First-principles data

Compound; System; Method; Shortest Co-Ru distance [Å]; Shortest Co-Al distance [Å]; Bader charge of the Co solute [e]; Expansion normal to the boundary, relative to the clean one [Å]; Magnetic moment of the Co solute [μB]
Σ7 (321) symmetric tilt boundary about [1̄11] in CsCl-type RuAl with cobalt in place of aluminum; 1.0 solute atoms per nm²; DFT-r2SCAN; 2.39; 2.74; 0.11; -0.02; 1.93